Ga3P2As in I-4m2; SCAN; calculated band gap Eg: 1.65 eV
PbF2 in Fm-3m, Ba replacing Pb, substitution level 1/8; AM05 (remark: doubtful: it includes the strain energy of another functional's geometry); energy of substitution: -4.54 eV